Computed values

| Formula | Space group | Case | Theory | Remark | Result |
|---|---|---|---|---|---|
| La-Pd-In compound La2Pd6In | P-3m1 | (10-11) surface plane, 15.5 Å thin film | DFT (r2SCAN) | - | electron work function 2.80 eV |
| ZrMoZn4 | F-43m | neutral Zn-on-Zr antisite, 24-atom cell | HSE12 | - | mean density of states in a window of roughly ±0.4 eV centred on E_F 0.421 states/eV per atom |
| FePt2 | I4/mmm | (001) surface, 22.6 Å film | DFT (LDA) | - | magnetization M 1.20 μB/atom |
| Mg2AgInTe4 (magnesium silver indium telluride) | I-42m | Sc-on-In substitution, substitution level 1/5 | hybrid DFT (HSE06) | doubtful: it includes the strain energy of another functional's geometry | ΔE_sub -1.69 eV |
| ordered Ga1.5Al0.5NP | R3m | (11-20) surface plane, 7.0 Å thin film | hybrid DFT (HSE06) | - | computed E_gap 1.83 eV |
| Ni2CuAl3 | P4/mmm | - | DFT (r2SCAN) | - | mean density of states in a window of roughly ±0.2 eV centred on E_F 0.310 states/eV per atom |
| AlIn5As4Sb2 | P1 | neutral As vacancy defect (site 4 of 4), 24-atom supercell, elemental reference states | MS0 | doubtful: it includes the strain energy of another functional's geometry | formation enthalpy 2.83 eV |
| RbSO2H | C2/m | N-on-O substitution (site 2 of 3), substitution level 1/16 | DFT (PBEsol) | - | computed maximum gap around the Fermi energy 2.727 eV; computed gap between the highest occupied and lowest unoccupied levels 0.312 eV |
| Ti-Nb compound Ti7Nb3 | C2/m | - | DFT (PBEsol) | - | mean density of states in a window of roughly ±0.2 eV centred on E_F 1.624 states/eV per atom |
| BaIr8P4 (barium iridium phosphide) | I4/m | (110) surface plane, 7.3 Å thin film | hybrid DFT (HSE06) | - | computed E_gap 0.00 eV |
| HfWN2 (hafnium tungsten nitride) | P-6 | - | DFT (LDA) | - | mean density of states in a window of roughly ±0.4 eV centred on E_F 0.171 states/eV per atom |
| La-Cu-Ga compound LaCuGa | P-62m | - | PET-OMAD-S (machine-learned potential) | - | G_H 40.57 GPa; VRH-averaged elastic modulus E 103.2 GPa; C11 123.3 GPa; C12 31.46 GPa; C13 58.44 GPa; C33 144.4 GPa |